Simulation summary

Crystal & Symmetry & System & experiment & Method & Remark & Computed E$_{gap}$ [eV] \\
\hline
ScInSb2S6 & R3m & -3% biaxial strain in the (0001) plane & - & optB88-vdW & - & 0.40 \\
B$_2$CaO$_6$Zr & R$\bar{3}$c, rhombohedral & - & - & r2SCAN meta-GGA & - & 5.08 \\
MoS$_3$SeW & Cm, monoclinic & - & - & mTASK & - & 1.33 \\
BaO$_8$P$_2$Ti & P$\bar{3}$m1, trigonal & - & BaO8P2Ti (phase not stated): band gap 3.8 eV (298 K) & LDA+U & - & 2.62 \\
RbLiZnO2 & I-4m2 & - & - & DD-r2SCANH+SOC & - & 5.55 \\
In$_2$O$_5$Sr$_2$ & P4/mmm, tetragonal & - & - & DFT-LDA & - & 0.27 \\
PtSe & R3m, rhombohedral & - & - & HSE06 hybrid DFT & - & 0.00 \\
Al$_3$GaN$_6$Sc$_2$ & P3m1, trigonal & - & - & TASK & - & 1.35 \\
ClCsF$_2$ & Pnnm, orthorhombic & - & - & HSE06 hybrid DFT & - & 5.74 \\
F$_6$SnTi & Fm$\bar{3}$m, cubic & - & - & DFT (PBEsol) & - & 2.54 \\
B$_3$Ga$_5$P$_8$ & R3m, rhombohedral & - & - & GW (G₀W₀@PBE) & - & 1.44 \\
Ba$_3$SSe$_2$ & Immm, orthorhombic & - & - & r2SCAN meta-GGA & - & 2.41 \\
HgTi$_4$Zn$_3$ & I4/mmm, tetragonal & - & - & HSE06 hybrid DFT & - & 0.00 \\
AgPd$_2$Y & P4/mmm, tetragonal & - & - & HSEsol & - & 0.00 \\
GaGePt & F$\bar{4}$3m, cubic & - & - & HSE06 hybrid DFT & - & 0.00 \\
Hf3TaCN3 & P4/mmm & - & - & BEEF-vdW & - & 0.00 \\
barium lutetium tantalate & Fm$\bar{3}$m, cubic & - & - & r2SCAN-L & - & 3.72 \\
molybdenum mononitride & P6$_3$/mmc, hexagonal & (10$\bar{1}$0)-plane biaxial strain: -2.4% & unstrained MoN (hexagonal, ordered, P63mc): band gap 0 eV (a metal, no gap) & r2SCAN meta-GGA & - & 0.00 \\
HfPtS$_3$Se & P3m1, trigonal & - & - & r2SCAN+D3(BJ) & - & 0.76 \\
AsNb$_4$P$_3$ & Pmm2, orthorhombic & (001)-plane biaxial strain: -4.5% & - & LAK & - & 0.00 \\
HP3-silicon(IV) sulfide & - & (100)-plane biaxial strain: +1.6% & - & sX-LDA & - & 3.78 \\
F$_6$GeLiTl & P312, trigonal & - & - & DFT (PBEsol) & - & 4.72 \\
AuCaGe$_2$Pt & I$\bar{4}$m2, tetragonal & - & - & optB86b-vdW & - & 0.00 \\
Li2NaTaS4 & P-42m & +3% biaxial strain in the (001) plane & - & PBEsol0 & - & 4.87 \\
Ba$_2$CaNbO$_6$ & C2/m, monoclinic & -3% uniaxial deformation along [100] & - & HISS & - & 0.00 \\
CoInNiSc & F$\bar{4}$3m, cubic & - & - & WC & - & 0.00 \\
KGaO2 & I-42d & - & - & HSEsol & - & 4.70 \\
Al$_3$InP$_2$Sb$_2$ & R3m, rhombohedral & - & - & AM05 & - & 0.45 \\
CaInGa2 & Cmcm & - & - & HSE06 hybrid DFT & - & 0.00 \\
CuAu-ordered AlAs$_2$Ga & P$\bar{4}$m2, tetragonal & (100)-plane biaxial strain: -0.75% & - & DD-r2SCANH & - & 1.83 \\
Mo$_2$NZr & Cmmm, orthorhombic & using the Hf$_2$ZrN cell parameters & - & r2SCAN meta-GGA & - & 0.00 \\
Fe3Ni3SbAs2 & P-62m & - & - & HSE06 hybrid DFT & not the ground state & 0.00 \\